Calculated properties

- monoclinic Mg5AgAl (C2/c, no. 15): r²SCAN unscreened Drude plasma energy 5.02 eV, smallest principal value of unscreened ħω_p 4.81 eV, lowest plasmon excitation energy 10.96 eV, localised surface plasmon Q factor (−ε1/ε2) for 633 nm light 1.7, percentage of solar radiation absorbed by an opaque slab 17 %, daylight transmittance of a 10 nm film 18 %
- tetragonal Mg3Ag4In (P4/mmm, no. 123): r²SCAN unscreened Drude plasma energy 7.69 eV, smallest principal value of unscreened ħω_p 7.58 eV, lowest plasmon excitation energy 8.75 eV, localised surface plasmon Q factor (−ε1/ε2) for 633 nm light 0.22, percentage of solar radiation absorbed by an opaque slab 24 %, daylight transmittance of a 10 nm film 15 %
- monoclinic NiV2Se6 (C2/m, no. 12): r2SCAN+rVV10 unscreened Drude plasma energy 1.96 eV, smallest principal value of unscreened ħω_p 0.59 eV, lowest plasmon excitation energy 20.84 eV, percentage of solar radiation absorbed by an opaque slab 57 %, daylight transmittance of a 10 nm film 32 %, hyperbolic bandwidth 0.06 eV
- monoclinic PdCuSb4 (P21/c, no. 14): r²SCAN unscreened Drude plasma energy 4.30 eV, smallest principal value of unscreened ħω_p 4.15 eV, lowest plasmon excitation energy 15.83 eV, localised surface plasmon Q factor (−ε1/ε2) for 633 nm light 0.23, percentage of solar radiation absorbed by an opaque slab 33 %, daylight transmittance of a 10 nm film 13 %